First-principles data

crystal, case, functional, remark, result
single Ni atom adsorbed at a close-packed step of V(110), -, transition-state theory on r2SCAN+rVV10 with PBEsol's prefactor, "this method missed its lab check on barriers; the adatom is metastable, as it's lower once it enters or rearranges the surface", per-path rate constant for adatom hopping on the terrace at 25 °C 4.1e+06 s⁻¹; per-path rate constant for adatom hopping on the terrace at 100 °C 5.8e+07 s⁻¹; per-path rate constant for adatom hopping on the terrace at 250 °C 1.2e+09 s⁻¹; per-path rate constant for adatom hopping on the terrace at 400 °C 6.2e+09 s⁻¹
Si–Si bond cleavage in the silicon cluster model SiH2F-SiH3 by OH⁻ in the presence of N(CH3)4⁺ in aqueous solution, "3 further explicit waters, etchant at 1 mol/L, its parts already together, associative path", r2SCAN-D4/SMD//B3LYP-D4, "this method missed its lab check; no saddle was found, so a constrained structure stands in for it; in ωB97M-V/SMD it lies below a neighboring minimum, so is no barrier from that side", "ΔG_TS1 relative to the sum of the isolated reactants (Si–O bond making, T = 25 °C) 24.3 kJ mol⁻¹"
"wurtzite GaN alloyed with Sr and Zr at 12.5% and 12.5% of the cation sites, respectively", "stress-free, one quasi-random Ga36Sr6Zr6N48 cell, uniform polarization reversal through the layered hexagonal structure", HSE06 on r2SCAN+rVV10 geometries, -, computed band gap (at the transition state) 2.09 eV
decomposition of surface-bound SiH2I2 to surface-bound SiH2I and I on Si-terminated CoSi2(111) bearing an EtCp precoverage of 3.4 per nm², 1.49 nm² cell, harmonic transition-state theory on r2SCAN+rVV10//rev-vdW-DF2, "the same calculation in rev-vdW-DF2 missed its lab check on clean surfaces' barriers; the layer rearranges into a higher form than its reference, and a lower one may exist; the layer has a lower arrangement that the search missed; a lower path may have been missed; no saddle, and the path may rise further", log10 of the reverse reaction rate per site in s⁻¹ at unit coverages and 300 °C -12.6
amorphous In-Ga-Zn oxide (In:Ga:Zn = 2:3:1), "Ga atom (bonded to 5 O; 3.77 Å from the defect) at an O vacancy holding two H (charge 0; as two H on metals; the missing O was bonded to 1 In, 2 Ga and 1 Zn; nearest metals Ga at 2.0 Å, Ga at 2.2 Å, In at 2.3 Å, Zn at 2.8 Å and Ga at 3.4 Å)", r2SCAN, such values missed their lab check; a learned potential made the glass, NQCC C_Q for Ga-71 10.5 MHz; quadrupole asymmetry parameter η 0.61
CH2CH2CH2CH2CH2CH ring adsorbed on Ir(100), -, RPBE//rev-vdW-DF2, the same calculation in rev-vdW-DF2 missed its lab check, "formation energy (reference species: CH4(g), H2(g)) 5.62 eV"
amorphous gallium zinc oxide with an atomic Ga:Zn ratio of 1:2, "Zn atom (bonded to 4 O; 3.52 Å from the defect) at an O vacancy holding two H (charge +2; as one H on metal and a hydroxyl; the missing O was bonded to 1 Ga and 3 Zn; nearest metals Ga at 1.7 Å, Zn at 2.1 Å, Zn at 2.3 Å, Zn at 2.9 Å and Ga at 3.4 Å)", HSE06 on r2SCAN geometries, such values missed their lab check; a learned potential made the glass, ⁶⁷Zn NMR quadrupolar coupling parameter C_Q -27.9 MHz
"amorphous multicomponent oxide with In, Ga and Zn cations in a mole ratio of 3:1:2", "O atom (bonded to 1 In, 1 Ga and 1 Zn; 3.92 Å from the defect) at an O vacancy with one H 4.4 Å away (charge -1; as H on metal; the missing O was bonded to 3 In; the metals nearest to the vacant site are In at 1.5 Å, In at 2.2 Å, Ga at 2.5 Å, In at 2.7 Å and In at 3.5 Å)", r2SCAN, "such values missed their lab check; a learned potential made the glass; it may ionize in a larger cell; metals trap two of the electrons, and in HSE06 such forms are almost never as stable as charge +1; includes a lasting rearrangement of the glass", C_Q(¹⁷O) 5.21 MHz; quadrupole asymmetry parameter η 0.66
adatom of Cl on the Se face of free-standing Janus 2H-WSSe monolayer, -, HSE06, such values missed their lab check, (1-/0) charge transition level above the VBM 0.79 eV; (1-/0) charge transition level below the CBM 1.45 eV; CTL (0/-1) w.r.t. vacuum -5.03 eV
amorphous InGaZnO4 of low density (5.53 g/cm³), "In atom (bonded to 5 O; 2.97 Å from the defect) at an O vacancy with one H 2.5 Å away (charge -1; as H on metal; the missing O was bonded to 4 In; the metals nearest to the vacant site are In at 1.9 Å, In at 2.0 Å, In at 2.5 Å, In at 2.7 Å and Ga at 3.6 Å)", r2SCAN, "such values missed their lab check, which had only other elements; a learned potential made the glass; metals trap two of the electrons, and in HSE06 such forms are almost never as stable as charge +1; includes a lasting rearrangement of the glass; the sign means little, as η is near 1", ¹¹⁵In quadrupolar coupling constant C_Q -290 MHz; quadrupole asymmetry parameter η 0.99
aminated monoclinic HfO2(001) with 3.8 × 10¹⁴ cm⁻² bridging NH2 and 3.8 × 10¹⁴ cm⁻² bridging OH, "F atom (bonded to B) of intact adsorbed BF3, coverage 0.95 per nm²", PBEsol ΔSCF on r2SCAN+rVV10 geometries, "its lab check passed, but had no case like this; the surface is metastable, as it has a lower form", "F 1s core-level binding energy (CLBE, from the surface's pre-adsorption vacuum level, aligned to one measured peak) 690.46 eV"
MgZnO2 (Pmc2₁) with 12.5% W substitution for Zn (2.6×10²¹ cm⁻³), "ordered alloy, periodic array of neutral dopants, at the undoped r2SCAN lattice, site symmetry m, no spin-orbit coupling", HSE06 on r2SCAN geometries, "not checked against measurements; the host is distorted throughout the cell; another form is close in energy, and other methods may prefer it; one dopant per cell can't show mixed charge states", number of free charge carriers in the host bands per impurity atom 0.00
protonolysis reaction YCl3(g) + N2H4(g) → Y(NH2NH)Cl2(g) + HCl(g), -, collision-limit rate theory on ωB97M-V//ωB97X-D3(BJ), "this method missed its lab check on rates; no saddle was found, and the real rate may be far lower; the pair may be trapped as a complex", upper bound on log₁₀(k∞/k_coll) at 100 °C -6.9; upper bound on log₁₀(k∞/k_coll) at 200 °C -5.6; upper bound on log₁₀(k∞/k_coll) at 300 °C -4.7; upper bound on log₁₀(k∞/k_coll) at 400 °C -4.0
β-Si3N4(0001) with 6.0 OH/nm² and 6.0 NH/nm², "band of the O-H stretch of hydrogen-bonded OH bonded to Si (2 modes per cell) at the reacting site before the step O-H* + SiMe3(NMe2) → O-SiMe3* + HNMe2, 1.5 nm² cell", r2SCAN+rVV10, not checked against measurements, absolute IR intensity A per cell (E-field perpendicular to the surface) 8.7 km/mol
"α-Al2O3 (0001) (hydroxylated, bridging OH: 15.3 nm⁻²)", "C atom (in a molecule with no bond to the surface; bonded to 3 H and C) of intact adsorbed BuOH, coverage 0.73 per nm²", HSE06 ΔSCF on r2SCAN+rVV10 geometries, not checked against measurements, core-level C 1s binding-energy shift (relative to C bonded to 3 H and C in gaseous BuOH) -0.73 eV
"Si3H8* → SiH3SiH2SiH2* + H* on CsCl-type RuSi(110), Ru/Si termination, 6.2 CO per nm² precoverage", 0.97 nm² cell, harmonic transition-state theory on r2SCAN+rVV10//rev-vdW-DF2, the same calculation in rev-vdW-DF2 missed its lab check on clean surfaces' barriers; it may split as it lands, log10 of the forward rate coefficient in s⁻¹ at 200 °C 6.6; log10 of the forward rate coefficient in s⁻¹ at 300 °C 7.7; log10 of the forward rate coefficient in s⁻¹ at 400 °C 8.5